Relaxed structures from a DFT study of Na on In's site in In2O3 (Ia-3)

They can include metastable forms, forms that only their symmetry keeps from distorting, and reference structures, such as a clean host or a free molecule. Many lattices were held, and may come from another functional. Learned potentials proposed many of the starting structures, and made any amorphous part.

A supercell with the defect (31 In, 1 Na and 48 O atoms), relaxed in r2SCAN:
80
Lattice="0 10.157 0 0 0 -10.157 -10.157 0 0" pbc="T T T"
In -2.49 2.22 -10.126
In -7.646 2.891 -10.134
In -5.08 5.11 -10.148
In -7.712 7.923 -10.115
O -3.66 3.752 -9.174
O -8.749 6.384 -9.173
O -1.433 8.824 -9.203
O -6.486 1.356 -9.135
O -6.069 8.752 -8.963
O -0.979 1.413 -8.804
O -9.216 3.671 -8.799
O -4.122 6.523 -8.83
O -3.747 0.986 -8.7
O -6.425 4.121 -8.729
O -1.362 6.051 -8.741
O -8.83 9.169 -8.679
In -0.031 7.612 -7.954
In -5.084 2.541 -7.929
In -7.284 0 -7.618
In -2.19 0.001 -7.619
In -7.983 5.079 -7.618
In -2.889 5.079 -7.618
In -0.03 2.546 -7.281
In -5.084 7.616 -7.308
O -8.829 0.988 -6.558
O -1.361 4.108 -6.496
O -6.424 6.037 -6.507
O -3.746 9.17 -6.537
O -4.123 3.633 -6.406
O -9.215 6.487 -6.436
O -0.98 8.745 -6.433
O -6.068 1.406 -6.274
O -8.748 3.774 -6.063
O -3.659 6.405 -6.062
O -6.485 8.802 -6.101
O -1.432 1.335 -6.034
In -10.131 0.006 -5.061
In -7.711 2.233 -5.121
In -2.531 2.873 -5.061
In -5.08 5.047 -5.088
In -0.013 5.079 -5.07
In -7.646 7.267 -5.101
In -2.49 7.937 -5.111
In -5.043 10.089 -5.062
O -8.811 8.737 -4.221
O -3.686 1.34 -4.105
O -6.475 3.576 -4.06
O -1.41 6.417 -4.111
O -9.181 1.525 -3.831
O -6.038 6.448 -3.761
O -4.029 8.675 -3.786
O -0.975 3.651 -3.722
O -8.795 6.004 -3.665
O -3.736 4.116 -3.648
O -1.333 9.198 -3.648
O -6.097 0.505 -3.1
In -10.109 7.638 -2.884
In -5.017 2.551 -2.804
Na -8.175 0 -2.539
In -2.862 0 -2.54
In -7.267 5.079 -2.539
In -2.174 5.079 -2.54
In -5.017 7.606 -2.275
In -10.108 2.52 -2.195
O -6.097 9.655 -1.979
O -1.332 0.96 -1.432
O -8.795 4.154 -1.413
O -3.735 6.041 -1.431
O -0.975 6.508 -1.358
O -4.028 1.48 -1.294
O -6.039 3.709 -1.318
O -9.182 8.633 -1.248
O -1.409 3.741 -0.969
O -6.474 6.582 -1.018
O -3.685 8.817 -0.976
O -8.81 1.42 -0.856
In -5.043 0.068 -0.017
In -0.014 5.08 -0.009
In -2.531 7.285 -0.018
In -10.132 10.152 -0.018

A supercell with the defect (31 In, 1 Na and 48 O atoms), relaxed in HSE06:
80
Lattice="0 10.157 0 0 0 -10.157 -10.157 0 0" pbc="T T T"
In -2.49 2.225 -10.129
In -7.647 2.894 -10.132
In -5.076 5.112 -10.148
In -7.718 7.915 -10.105
O -3.657 3.756 -9.167
O -8.754 6.382 -9.164
O -1.434 8.825 -9.196
O -6.482 1.358 -9.132
O -6.08 8.76 -8.965
O -0.993 1.414 -8.805
O -9.213 3.677 -8.799
O -4.12 6.527 -8.831
O -3.749 0.994 -8.697
O -6.423 4.117 -8.731
O -1.362 6.058 -8.742
O -8.835 9.162 -8.673
In -5.083 2.541 -7.929
In -0.035 7.612 -7.946
In -7.288 0 -7.618
In -2.194 0 -7.618
In -7.981 5.079 -7.618
In -2.885 5.079 -7.618
In -0.035 2.546 -7.289
In -5.083 7.616 -7.308
O -8.834 0.996 -6.563
O -1.362 4.101 -6.495
O -6.423 6.04 -6.506
O -3.749 9.164 -6.539
O -4.12 3.63 -6.405
O -9.212 6.481 -6.437
O -0.993 8.744 -6.431
O -6.079 1.398 -6.271
O -8.754 3.776 -6.072
O -3.657 6.401 -6.068
O -6.482 8.8 -6.104
O -1.434 1.334 -6.041
In -10.135 0.007 -5.063
In -7.717 2.242 -5.131
In -2.53 2.869 -5.061
In -5.076 5.046 -5.088
In -0.014 5.077 -5.07
In -7.647 7.263 -5.104
In -2.491 7.933 -5.107
In -5.038 10.086 -5.064
O -8.829 8.723 -4.239
O -3.685 1.337 -4.098
O -6.47 3.566 -4.06
O -1.407 6.415 -4.105
O -9.177 1.529 -3.836
O -6.042 6.438 -3.759
O -4.027 8.669 -3.789
O -0.98 3.652 -3.723
O -8.793 6.003 -3.668
O -3.734 4.11 -3.648
O -1.335 9.194 -3.646
O -6.076 0.492 -3.088
In -10.108 7.638 -2.884
In -5.015 2.553 -2.802
Na -8.174 0 -2.54
In -2.862 0.001 -2.539
In -7.268 5.079 -2.539
In -2.174 5.079 -2.539
In -5.015 7.605 -2.277
In -10.108 2.52 -2.196
O -6.076 9.668 -1.99
O -1.334 0.964 -1.433
O -8.793 4.154 -1.411
O -3.734 6.048 -1.43
O -0.98 6.507 -1.357
O -4.026 1.489 -1.29
O -6.043 3.719 -1.32
O -9.177 8.629 -1.243
O -1.407 3.743 -0.974
O -6.47 6.592 -1.019
O -3.685 8.821 -0.981
O -8.828 1.434 -0.841
In -5.038 0.071 -0.015
In -0.014 5.081 -0.009
In -2.53 7.288 -0.018
In -10.135 10.151 -0.016

A supercell with the defect (31 In, 1 Na and 48 O atoms), relaxed in PBEsol:
80
Lattice="0 10.157 0 0 0 -10.157 -10.157 0 0" pbc="T T T"
In -2.489 2.22 -10.126
In -7.648 2.893 -10.133
In -5.081 5.11 -10.149
In -7.713 7.92 -10.111
O -3.663 3.752 -9.173
O -8.755 6.384 -9.167
O -1.432 8.822 -9.198
O -6.483 1.357 -9.137
O -6.074 8.755 -8.96
O -0.982 1.409 -8.804
O -9.217 3.674 -8.8
O -4.12 6.523 -8.829
O -3.746 0.991 -8.701
O -6.426 4.119 -8.731
O -1.364 6.052 -8.743
O -8.831 9.167 -8.677
In -0.033 7.611 -7.952
In -5.084 2.541 -7.931
In -7.281 0.001 -7.619
In -2.192 0 -7.618
In -7.984 5.079 -7.618
In -2.891 5.079 -7.618
In -0.033 2.546 -7.283
In -5.084 7.616 -7.306
O -8.83 0.99 -6.56
O -1.363 4.106 -6.494
O -6.425 6.039 -6.505
O -3.746 9.167 -6.535
O -4.121 3.635 -6.407
O -9.217 6.482 -6.436
O -0.983 8.749 -6.432
O -6.072 1.403 -6.277
O -8.755 3.774 -6.068
O -3.663 6.406 -6.063
O -6.483 8.802 -6.1
O -1.431 1.336 -6.038
In -10.132 0.008 -5.064
In -7.713 2.236 -5.126
In -2.531 2.873 -5.062
In -5.081 5.048 -5.087
In -0.016 5.077 -5.07
In -7.648 7.264 -5.103
In -2.49 7.938 -5.11
In -5.042 10.089 -5.061
O -8.814 8.735 -4.224
O -3.684 1.34 -4.104
O -6.473 3.576 -4.063
O -1.409 6.418 -4.107
O -9.182 1.528 -3.835
O -6.043 6.448 -3.758
O -4.023 8.675 -3.784
O -0.978 3.654 -3.721
O -8.796 6.004 -3.667
O -3.737 4.114 -3.649
O -1.331 9.197 -3.648
O -6.083 0.499 -3.095
In -10.109 7.636 -2.886
In -5.017 2.549 -2.807
Na -8.176 0 -2.54
In -2.862 0.001 -2.539
In -7.266 5.079 -2.54
In -2.175 5.079 -2.539
In -5.018 7.61 -2.272
In -10.109 2.522 -2.194
O -6.081 9.662 -1.983
O -1.33 0.961 -1.43
O -8.796 4.154 -1.411
O -3.736 6.044 -1.43
O -0.978 6.506 -1.358
O -4.022 1.482 -1.295
O -6.043 3.71 -1.321
O -9.183 8.629 -1.245
O -1.408 3.74 -0.973
O -6.472 6.582 -1.016
O -3.683 8.817 -0.975
O -8.811 1.421 -0.857
In -5.041 0.068 -0.018
In -0.016 5.08 -0.009
In -2.531 7.284 -0.017
In -10.132 10.15 -0.016

A supercell with the defect (31 In, 1 Na and 48 O atoms), relaxed in RPBE:
80
Lattice="0 10.157 0 0 0 -10.157 -10.157 0 0" pbc="T T T"
In -2.487 2.219 -10.122
In -7.646 2.892 -10.135
In -5.082 5.109 -10.149
In -7.705 7.934 -10.122
O -3.653 3.756 -9.177
O -8.734 6.382 -9.178
O -1.441 8.829 -9.207
O -6.494 1.351 -9.141
O -6.062 8.743 -8.965
O -0.971 1.418 -8.807
O -9.219 3.664 -8.804
O -4.121 6.533 -8.836
O -3.751 0.985 -8.691
O -6.417 4.121 -8.72
O -1.356 6.048 -8.734
O -8.832 9.173 -8.671
In -0.028 7.611 -7.959
In -5.084 2.54 -7.929
In -7.277 0 -7.619
In -2.188 0 -7.618
In -7.982 5.079 -7.618
In -2.89 5.079 -7.618
In -0.028 2.547 -7.276
In -5.084 7.617 -7.308
O -8.831 0.984 -6.566
O -1.356 4.11 -6.503
O -6.417 6.036 -6.516
O -3.751 9.172 -6.545
O -4.121 3.625 -6.4
O -9.218 6.492 -6.432
O -0.972 8.74 -6.43
O -6.061 1.415 -6.272
O -8.734 3.775 -6.058
O -3.652 6.401 -6.058
O -6.494 8.807 -6.096
O -1.441 1.329 -6.03
In -10.128 0.007 -5.062
In -7.704 2.222 -5.115
In -2.531 2.874 -5.059
In -5.082 5.048 -5.087
In -0.013 5.074 -5.069
In -7.646 7.266 -5.101
In -2.488 7.939 -5.114
In -5.048 10.087 -5.059
O -8.786 8.753 -4.215
O -3.682 1.333 -4.107
O -6.481 3.585 -4.063
O -1.418 6.412 -4.112
O -9.185 1.53 -3.831
O -6.041 6.462 -3.765
O -4.029 8.665 -3.788
O -0.973 3.641 -3.723
O -8.801 6.001 -3.657
O -3.743 4.118 -3.639
O -1.325 9.199 -3.64
O -6.119 0.507 -3.104
In -10.104 7.637 -2.89
In -5.025 2.545 -2.811
Na -8.195 0 -2.54
In -2.862 0.001 -2.539
In -7.263 5.079 -2.54
In -2.174 5.079 -2.54
In -5.025 7.613 -2.267
In -10.104 2.521 -2.189
O -6.118 9.653 -1.975
O -1.324 0.959 -1.439
O -8.801 4.157 -1.422
O -3.743 6.039 -1.441
O -0.973 6.518 -1.356
O -4.028 1.492 -1.291
O -6.041 3.695 -1.314
O -9.185 8.627 -1.249
O -1.417 3.746 -0.967
O -6.48 6.572 -1.016
O -3.681 8.824 -0.972
O -8.784 1.403 -0.866
In -5.047 0.071 -0.02
In -0.013 5.084 -0.01
In -2.531 7.283 -0.02
In -10.128 10.152 -0.017
